N dangling bond bonded to two Si, close to the interface of Si3N4 on polar GaN faces, 1.8 Å into the amorphous Si3N4 from interface 2, the N face, (000-1), of GaN against Si3N4, total charge 0, reaction: N-H → bare N + H on a nearby anion | r²SCAN (remark: one path at one site in one model; not checked against measurements) | forward energy barrier 1.18 eV | ETS − EFS 1.10 eV | reaction energy, ΔE 0.08 eV
α-In2Se3-like monolayer Ga2S3, at -4% biaxial strain, in a form with sixfold metals and the middle anion moved towards a lower metal, on the polar form's lattice | GGA-PBEsol (remark: not checked against measurements) | E − E_polar 51.90 meV per 5-atom cell
MgBr(OH) → MgBr + OH (gas phase) | ωB97M-V//ωB97X-D3(BJ) (remark: not checked against measurements) | bond strength (BDE, 0 K) 4.64 eV
OH-terminated α-cristobalite SiO2(101) with 4.9 single Si-OH groups per nm², band of the O-H stretch of weakly hydrogen-bonded OH bonded to Si (the higher in wavenumber of 2 such; 2 modes per cell) at the reacting site after the step O-H* + HfBr4 → O-HfBr3* + HBr, supercell cross-section 1.6 nm² | r2SCAN+rVV10 (remark: such values missed their lab check in r2SCAN+rVV10; the product may have lower forms; rough for a hydrogen-bonded group) | Morse-estimated fundamental ν01 3575 cm-1
H-terminated Si(100)-(2×1) (one H per dimer atom), band of the antisymmetric C-H stretch of CH3 bonded to C (2 modes per cell) at the reacting site after the step Si-H* + Hf(NEtMe)4 → Si-NEtMe* + HfH(NEtMe)3, supercell cross-section 1.2 nm² | r2SCAN+rVV10 (remark: the product may have lower forms) | average length of the stretching bonds 1.093 Å | Cartesian interatomic force constant along the bond 29.9 eV/Å²
reaction RhO(MeCp)* → Rh(MeCp)* + O* on Rh(211) | rev-vdW-DF2 | TS Rh···O distance (bond cleavage) 2.39 Å | magnitude of the TS imaginary frequency with the slab atoms held fixed 157 cm-1 | net Bader charge of the adsorbate at the transition state -0.68 e | ΔE_ZPE‡ for the forward reaction 0.00 eV
amorphous In-Ga-Zn-O (In:Ga:Zn = 10:1:1), O atom (bonded to 4 In; 3.33 Å from the defect) at an O vacancy (charge +2; the missing O was bonded to 2 In, 1 Ga and 1 Zn; nearest metals Zn at 1.9 Å, In at 2.3 Å, In at 2.5 Å, Ga at 2.5 Å and Ga at 3.6 Å) | r²SCAN (remark: not checked against measurements; a learned potential made the glass; without the cell's charged background, about 0.2 eV higher per unit of positive charge; with the core hole its sign may differ) | initial-state contribution to the O 1s binding energy shift from the average over O atoms in the defect-free film 0.41 eV | O 1s binding energy shift without final-state effects, relative to the same atom in the absence of the defect 0.16 eV
monoclinic HfO2, F–Si defect pair (F_O–Si_Hf), charge +1, on the O site with 3 Hf at 2.04 to 2.14 Å, atom: Hf with 6 O at 2.03 to 2.22 Å and 1 F at 2.12 Å, 2.1 Å from the defect | HSE06 ΔSCF on r2SCAN geometries (remark: such values missed their lab check, which had only other elements; the frozen core may make Hf's shifts 10 to 20% too large) | Hf 4f XPS chemical shift relative to the defect-free host 0.43 eV
gas-phase dissociative electron attachment e⁻ + InMeCl2 → InCl2 + CH3⁻ | ωB97M-V//ωB97X-D3(BJ) (remark: not checked against measurements) | minimum energy thermochemically required for the reaction at 0 K 2.65 eV
the aqueous cleavage of the Ti-N bond of Ti(OH)3-NHTi(OH)3 (a cluster model of the oxidised surface of a nitride of Ti) by water, 3 further explicit waters, in pure water, hydrolysis | LC-ωPBE-D3(BJ)/SMD//B3LYP-D4 (remark: this method missed its lab check; includes the metal's uptake of water; the metal may hold too few waters; forms with a further bridge, which can be much lower, were left out) | free energy of the pre-reaction complex with respect to the isolated reactants at 25 °C -11.8 kJ/mol | activation free energy ΔG‡ for breaking the Ti-N bond at 25 °C (referenced to infinitely separated reactants) 10.7 kJ/mol | product-complex free energy at 25 °C, referenced to the free reactants -54.0 kJ/mol
amorphous InGaZnO4 of low density (5.24 g/cm³), O atom (bonded to 4 In; 2.94 Å from the defect) at an O vacancy holding one H (charge +1; as H on metal; the missing O was bonded to 1 In and 2 Zn; nearest metals Zn at 1.8 Å, In at 2.2 Å, Zn at 2.9 Å, Ga at 3.1 Å and Ga at 3.2 Å) | r²SCAN (remark: such values missed their lab check; a learned potential made the glass) | ¹⁷O C_Q 2.29 MHz | asymmetry parameter of the nuclear quadrupole interaction 0.56
hexagonal close-packed Ru | r²SCAN (remark: not checked against measurements) | areal ballistic conductance for transport normal to the (0001) plane 1.68 ×10¹⁵ S/m² | areal ballistic conductance for transport normal to the (10-10) plane 1.41 ×10¹⁵ S/m² | areal ballistic conductance for transport normal to the (11-20) plane 1.47 ×10¹⁵ S/m² | areal ballistic conductance for transport normal to the (10-11) plane 1.62 ×10¹⁵ S/m² | orientation-averaged ballistic conductance per unit area 1.63 ×10¹⁵ S/m²
bare monoclinic ZrO2(-111), Si atom (in C3H9Si; bonded to 3 C, and to O of the surface) of reacted SiMe3(NHSiMe3) (split into C3H9Si (on O) and C3H10NSi (on Zr)), coverage 0.75 per nm² | PBEsol ΔSCF on r2SCAN+rVV10 geometries (remark: its lab check passed, but had no case like this; other products may be lower) | Si 2p3/2 XPS peak position on a binding-energy scale zeroed at the adsorbate-free surface's vacuum level and calibrated with one measured line 105.79 eV
PF3 on the (110) surface of molybdenum precovered with 4.6 nitrogen atoms per nm², cell cross-section 1.75 nm^2 | rev-vdW-DF2 (remark: the search may have missed a lower arrangement of the layer) | q_ads (Bader) -0.29 e | Δφ on adsorption 0.18 eV | ω_max of the adsorbate (harmonic) 787 cm-1
a-Si3N4 with 4.3 NH2/nm² and 4.3 NH/nm², reaction [C2H3O2]* + Ru(dmpd)2 → dmpd* + [C2H3O2]Ru(dmpd) (Ru(dmpd)2 = bis(2,4-dimethylpentadienyl)ruthenium) at a full inhibitor layer of acetic acid (bound by AcOH + NH2* → C2H3O2* + NH3; 4.3 per nm²), cell footprint 1.16 nm², gas pressure set to 10 Pa | transition-state theory on r2SCAN+rVV10 (remark: not checked against measurements; from a constrained structure, not a true saddle; its edge-sharing tetrahedra may be unusually reactive; one patch of a glass that a learned potential made; the slab has a lower form; with estimated vibrations) | log10 A (s⁻¹), reaction from the adsorbed state, 250 °C 12.9 | decadic logarithm of the rate coefficient in s⁻¹ for reaction out of the adsorbed state at 250 °C -40.9
gas-phase dissociative electron attachment e⁻ + SeHMe → SeMe + H⁻ | r2SCAN-D4//ωB97X-D3(BJ) (remark: not checked against measurements) | minimum energy thermochemically required for the reaction at 0 K 2.44 eV
non-crystalline Ga-Zn oxide of metal composition Ga:Zn = 1:1, Zn atom (neighbours O at 1.92, 1.96 and 1.97 Å; H at 1.68 and 1.78 Å; nearest metal Ga at 3.10 Å; 1.68 Å from the defect) at an O vacancy holding two H (charge +1; as two H on metals; the missing O was bonded to 2 Ga and 1 Zn; nearest metals Ga at 2.0 Å, Zn at 2.0 Å, Ga at 2.4 Å, Zn at 3.1 Å and Ga at 3.2 Å) | LAK on r2SCAN geometries (remark: a learned potential made the glass; the structure isn't a minimum in HSE06; this form is never the stable one in HSE06) | s-projected atomic spin population (PAW sphere) -0.010 electrons | np↑ − np↓ within the atomic PAW sphere -0.002 electrons | d spin density integrated over the atom's PAW sphere 0.056 electrons
the gas-phase dissociation GeMe3(NEt2) → GeMe2(NEt2) + CH3 | PBE0-D3(BJ)//ωB97X-D3(BJ) (remark: not checked against measurements) | bond strength (BDE, 0 K) 3.16 eV
InAs:B (F-43m, [B] = 1.1×10²¹ cm⁻³, 6.25% of the In sublattice), periodic doping, neutral charge state, lattice vectors held at pristine r2SCAN+rVV10 values, SOC off | LAK on r2SCAN geometries (remark: not checked against measurements) | number of free carriers each dopant contributes to the host bands 0.00
InGaZnO4 (R3m) with Nb on 11.1% of the Zn sites (1.4×10²¹ cm⁻³), crystal with Ga and Zn in separate layers, periodic array of neutral dopants, at the undoped r2SCAN lattice, no spin-orbit coupling | r²SCAN (remark: not checked against measurements) | total magnetic moment per dopant 1.82 μ_B | on-site magnetic moment of niobium 1.36 μ_B | magnetic moment on the atoms neighboring Nb 0.05 μ_B
threefold-coordinated Si atom bonded to two Si and one O, close to the SiO2/Si(001) interface, 1.2 Å into the Si from interface 1, total charge 0, reaction: Si• + H2O → Si-OH + H | r2SCAN+rVV10 (remark: one path at one site in one model; the released atom ends up bonded, not free; an end point may not be fully relaxed; more than one step, with one saddle converged; the path dips below its start; not checked against measurements) | forward energy barrier 0.55 eV
gas-phase reaction BF2Cl → BF2 + Cl | a collision-limit estimate on r2SCAN-D4//PBE0-D3(BJ) (remark: not checked against measurements) | maximum possible log10 k∞ at 200 °C, k∞ in s⁻¹ -38.1 | maximum possible log10 k∞ at 300 °C, k∞ in s⁻¹ -28.5 | maximum possible log10 k∞ at 400 °C, k∞ in s⁻¹ -21.7
cyclo[CH(O)CH2CHCHCHCH2CH2CH]* on Cu(111) | rev-vdW-DF2 (remark: this method missed its lab check) | formation energy w.r.t. H2O(g) + CH4(g) + H2(g) 8.89 eV
SiH3Cl adsorbed on Ni/Si-terminated NiSi(111) precovered with 2.6 Si per nm², 1.16 nm² cell | r2SCAN+rVV10//rev-vdW-DF2 (remark: the same calculation in rev-vdW-DF2 missed its lab check on clean surfaces) | E_ads (negative if bound) -0.34 eV | coverage-induced change in adsorption energy from the clean surface (positive if weaker) 0.03 eV